transition-state theory on r2SCAN+rVV10 gives the reaction B2H6 → B2H5* + H* on pristine Si(100) with tilted dimers in a p(2×2) arrangement (1.18 nm² supercell, gas pressure 10 Pa) (remark: this method missed its lab check on sticking probabilities; a by-product's leaving isn't counted; a lower path may exist; other bonds change too; the product can fall back, so it assumes a further step that takes 1 s) a base-10 logarithm of the per-site net rate in s⁻¹ at 150 °C, assuming no competing reactions of 4.5, a base-10 logarithm of the per-site net rate in s⁻¹ at 250 °C, assuming no competing reactions of 4.0, a base-10 logarithm of the per-site net rate in s⁻¹ at 350 °C, assuming no competing reactions of 3.4 and a base-10 logarithm of the per-site net rate in s⁻¹ at 450 °C, assuming no competing reactions of 1.8.
r2SCAN+rVV10//rev-vdW-DF2 gives niobium(IV) bromide (No. 12) (remark: not checked against measurements) an enthalpy of formation at 298 K from solid Nb and Br2 gas at 1 bar (harmonic approximation) of -1.289 eV per atom.
LAK + Landauer transport gives the bcc Mo(110) / Os2Al3-type Os2Al3(110) junction (written bottom/top, 13:3 surface unit cells matched, mismatch strain up to 1.9%, each crystal twisted by 2° from the previous one (close-packed rows)) (remark: the same calculation in r2SCAN missed its lab check on sharp joins of pure metals; an idealized interface) a Sharvin-corrected specific resistance of 2.95 fΩ m², an average reflection probability R for electrons incident from the lower Mo side of 78.9 %, a mean backscattering probability for electrons from the upper Os2Al3 of 57.2 % and a Landauer conductance per unit area of 0.2305 ×10¹⁵ S/m².
PBEsol predicts that anatase TiO2 with 1 Sr for Ti and 2 Ta for Ti in 8 formula units (lowest arrangement found, stress-free, space group P1, the ideal anatase cell's axes a ≤ b) (remark: not checked against measurements; includes local shifts around the defects) has a mean Ti polar displacement ⟨u_a⟩ of 0.007 angstrom, an avg. Ti polar shift ∥ b of 0.015 angstrom and an average c-axis polar displacement of titanium atoms of 0.084 angstrom.
DD-RSH-CAM predicts that the Ta interstitial in alpha-tin(II) oxide (remark: an unsure finite-size correction; a lower state may be missing; a charge may not be stable; this method missed its lab check on levels) has a 0–0 transition energy for hole capture starting from charge state +1 of 0.28 eV.
ωB97X-D3(BJ) predicts that gaseous Sb(OH)2⁻ (singlet, anion of: dihydroxoantimony) has a zero point energy (ZPE) of 0.714 eV, a lowest harmonic vibrational frequency of 182 1/cm and a highest harmonic vibrational frequency of 3902 1/cm.
r2SCAN+rVV10 predicts that the reaction Hf(NMe2)4 → Hf(NMe2)3* + NMe2* (Hf(NMe2)4 = tetrakis(dimethylamido)hafnium) on Ru(0001), with a quarter layer of O in hcp hollows (2×2) (1.01 nm² cell) (remark: not checked against measurements) has an energy of the adsorbed products relative to the separated reactants, with surface annealing of -2.98 eV.
r2SCAN+rVV10 predicts that the reaction O-H* + Ru(EtCp)2 → O-Ru(EtCp)* + EtCpH (Ru(EtCp)2 = bis(ethylcyclopentadienyl)ruthenium) at a full inhibitor layer of butanethiol (bound by BuSH + OH* → C4H9S* + H2O; 5.2 per nm²), less one molecule per cell, on amorphous InGaZnO4 with 6.9 OH/nm² (1.16 nm² surface unit cell) (remark: not checked against measurements; a higher saddle may lie on the way; a lower path may exist; a spectator ligand has slipped on or left its metal; one patch of a glass that a learned potential made; the reference layer relaxed to a lower form; the slab has a lower form) has a transition-state energy relative to the separated reactants of 3.54 eV, an activation barrier from the adsorbed state of 4.24 eV and a ΔE_TS, inhibited minus uninhibited surface, each at its best site of 2.92 eV.
r2SCAN on r2SCAN+rVV10 geometries predicts that a free-standing (001) film of 3 cation layers cut from polar orthorhombic (Pca21) Hf0.5Zr0.5O2 (polar axis c, Hf and Zr in alternate planes, with 1 × (OH⁻ added on the positive face and H⁺ added on the negative face) per 26 Å² cell) (remark: not checked against measurements; sensitive to the arrangement of H) has a vacuum level of the positively polarized surface relative to the negatively polarized surface of -0.29 eV.
r2SCAN+rVV10 gives restructured pre-fluorinated wurtzite ZnO(10-10) carrying F, following adsorption of 4.5 HF nm⁻² (surface unit cell of 1.34 nm²) (remark: a rebuilt layer, which a real surface needn't reach) an avg. Bader partial charge prior to modification, surface Zn binding 1 added F of 1.37 e, a Q_Bader (mean, after modification) of surface Zn bonded to 1 added F of 1.43 e, an avg. length of intact Zn–F/Zn–O back bonds, before modification, surface Zn binding 1 added F of 1.995 angstrom and a mean bond length of the unbroken Zn–F and Zn–O backbonds after surface modification (surface Zn bound to 1 of the added F atoms) of 2.052 angstrom.
r2SCAN-D4//ωB97X-D3(BJ) predicts that the gas-phase EI fragmentation (COF)2 + e⁻ → [FCO]⁺ + FCO + 2e⁻ (parent molecule: oxalyl fluoride) has a thermochemical threshold at 0 K of 12.95 eV.
DD-PBE0 on HSE06 geometries predicts that Ga on Al's site in α-Al2O3 (R-3c) (charge +1, spin 1/2, about C1 symmetry, nucleus: O with 4 Al at 1.89 to 2.08 Å, 2.4 Å from the atom with the most spin) has a Fermi contact hyperfine coupling a_iso of ¹⁷O of -38.8 MHz, a ¹⁷O anisotropic hfi parameter (A∥ − a)/2 of -46.8 MHz, a nuclear quadrupole coupling constant of ¹⁷O of -3.25 MHz and a N↑ − N↓ in the atom's Voronoi cell of 0.275 electrons.
PBEsol predicts that (Al, Ta) co-doped rutile TiO2 with 1 Al and 1 Ta on Ti sites in 8 formula units (most energetically favorable configuration examined, (001) film with 0% biaxial misfit strain, symmetry Cm) (remark: not checked against measurements) has a wavenumber of the lowest-lying optic mode at the Brillouin-zone centre (24-atom cell, no LO–TO splitting) of 52 1/cm and a highest Γ-point optical phonon frequency (24-atom cell, without LO-TO splitting) of 837 1/cm.
PBE0-D3(BJ)//ωB97X-D3(BJ) predicts that dissociative ionization of gaseous BF(NH2)2 by electron impact to give BF(NH2) + NH2⁺ + 2 e⁻ (remark: not checked against measurements) has a thermochemical threshold at 0 K of 16.51 eV.
LAK on r2SCAN geometries gives a Zn atom (bonded to 5 O; 3.66 Å from the defect) at interstitial H (charge -1; as H on metal; nearest metals Zn at 1.6 Å, Zn at 1.8 Å, In at 2.2 Å, Zn at 2.6 Å and Zn at 3.4 Å) in a-In-Zn-O (cation ratio In:Zn = 1:3) (remark: such values missed their lab check; a learned potential made the glass; usually not the lowest form at this charge; includes a lasting rearrangement of the glass) a C_Q(⁶⁷Zn) of -8.9 MHz.
r2SCAN with spin–orbit coupling + Boltzmann transport with a constant mean free path gives GaIrLi2 (No. 216) (r2SCAN lattice parameters and atomic positions) (remark: not checked against measurements) a [ρ(B) − ρ(0)]/ρ(0) (orbital, B ⊥ J, mean of three axes, Bλ = 100 T nm) of 0.62 %, a [ρ(B) − ρ(0)]/ρ(0) (orbital, B ⊥ J, mean of three axes, Bλ = 1000 T nm) of 21 %, an ordinary (orbital) longitudinal magnetoresistance averaged over three axes at a field–mean-free-path product of 100 T nm of 0.23 % and an ordinary (orbital) longitudinal magnetoresistance averaged over three axes at a field–mean-free-path product of 1000 T nm of 4.9 %.